K2SO3 (P-3m1) | PBEsol | ⟨ε∞⟩ 2.531 | static refractive index n(0) averaged over directions 1.591 | double refraction (ne − no) -0.036
pyrite-type MgO2 | PBEsol | ⟨ε∞⟩ 3.051 | static refractive index n(0) averaged over directions 1.747 | double refraction (ne − no) 0.000
Zn3BeSeS3 (Pmm2) | PBEsol | ⟨ε∞⟩ 6.163 | static refractive index n(0) averaged over directions 2.483
Y4MgCaO8 (Amm2) | r2SCAN | ⟨ε∞⟩ 3.847 | static refractive index n(0) averaged over directions 1.961
YAgSSe (Cmm2), +2.25% uniaxial strain along [010] | PBEsol (remark: doubtful) | ⟨ε∞⟩ 9.115 | static refractive index n(0) averaged over directions 3.019
Sr4AsBiO (I4mm) | PBEsol (remark: doubtful: two programs disagree under PBEsol) | ⟨ε∞⟩ 8.927 | static refractive index n(0) averaged over directions 2.988
Al2AgCuO4 (P-3m1), 2 + 2 superlattice | PBEsol | ⟨ε∞⟩ 5.813 | lattice thermal conductivity (κxx + κyy + κzz)/3 at 300 K 36.71 W m-1 K-1 | κL perpendicular to c at 300 K 42.51 W m-1 K-1 | lattice thermal conductivity in the c direction at 300 K 25.09 W m-1 K-1 | direction-averaged lattice contribution to the thermal conductivity at 300 K with every element isotopically pure 37.15 W m-1 K-1 | static refractive index n(0) averaged over directions 2.411
ZrMgNa2Se4 (P2/m) | PBEsol (remark: doubtful) | ⟨ε∞⟩ 8.129 | static refractive index n(0) averaged over directions 2.851